When the (110) YAuCuIn surface (space group F-43m) (4.8-Å-thick slab) is calculated with DFT (r2SCAN), the average nearest-neighbor distance is 2.764 Å, the vertical distance between the film's topmost and bottommost nuclei is 2.781 Å and the minimum nearest-neighbour distance is 2.733 Å.
When the (100) ZnP2 surface (space group Pna2_1) (9.2-Å-thick slab) is calculated with hybrid DFT (HSE06), the average nearest-neighbor distance is 2.232 Å, the vertical distance between the film's topmost and bottommost nuclei is 7.403 Å and the minimum nearest-neighbour distance is 2.168 Å.
We ran DFT (r2SCAN) on the (100) Y2Au2Pb surface (space group P4_2/mnm) (4.0-Å-thick slab) and found that its average nearest-neighbor distance is 2.978 Å, its vertical distance between the film's topmost and bottommost nuclei is 2.990 Å and its minimum nearest-neighbour distance is 2.952 Å.
When the (010) Ag2CdSiS3Se surface (space group Cm) (15.7-Å-thick slab) is calculated with hybrid DFT (HSE06), the average nearest-neighbor distance is 2.297 Å, the vertical distance between the film's topmost and bottommost nuclei is 15.59 Å and the minimum nearest-neighbour distance is 2.059 Å.
When the (100) surface of Sr2Cu2ZnO2Se2 (space group I4/mmm) (8.1 Å film) is calculated with hybrid DFT (HSE06), the average nearest-neighbor distance is 2.299 Å, the vertical distance between the film's topmost and bottommost nuclei is 6.641 Å and the minimum nearest-neighbour distance is 2.010 Å.
We ran DFT (PBEsol) on a (11-20) surface slab of ZnAlPS (about 13 Å thick, orientation given in the ordered crystal's axes, with nitrogen in place of the outermost phosphorus) and found that its average nearest-neighbor distance is 2.185 Å, its thickness between the outermost atoms is 11.48 Å and its distance from a substituent to the closest unsubstituted atom of the slab is 1.805 Å.
We ran DFT (r2SCAN) on the (001) surface of VPt4Pd2 (space group C2/m) (12.2 Å film) and found that its average nearest-neighbor distance is 2.608 Å, its vertical distance between the film's topmost and bottommost nuclei is 10.73 Å and its minimum nearest-neighbour distance is 2.484 Å.
When the (110) SrReF6 surface (space group Fm-3m) (9.2-Å-thick slab) is calculated with hybrid DFT (HSE06), the average nearest-neighbor distance is 2.002 Å, the vertical distance between the film's topmost and bottommost nuclei is 8.877 Å and the minimum nearest-neighbour distance is 1.892 Å.
We ran hybrid DFT (HSE06) on the (010) Sr2CaP4 surface (space group Fdd2) (4.3-Å-thick slab) and found that its average nearest-neighbor distance is 2.550 Å, its vertical distance between the film's topmost and bottommost nuclei is 2.728 Å and its minimum nearest-neighbour distance is 2.229 Å.
We ran DFT (r2SCAN) on the (110) Nb5Cu surface (space group P4/mmm) (9.3-Å-thick slab) and found that its average nearest-neighbor distance is 2.724 Å, its vertical distance between the film's topmost and bottommost nuclei is 7.086 Å and its minimum nearest-neighbour distance is 2.702 Å.
We ran DFT (r2SCAN) on the (100) MgPt2Ni surface (space group I4/mmm) (3.9-Å-thick slab) and found that its average nearest-neighbor distance is 2.518 Å, its vertical distance between the film's topmost and bottommost nuclei is 2.751 Å and its minimum nearest-neighbour distance is 2.475 Å.
When the (110) BaSrAl2 surface (space group Cmcm) (8.8-Å-thick slab) is calculated with DFT (PBEsol), the average nearest-neighbor distance is 2.979 Å, the vertical distance between the film's topmost and bottommost nuclei is 8.011 Å and the minimum nearest-neighbour distance is 2.530 Å.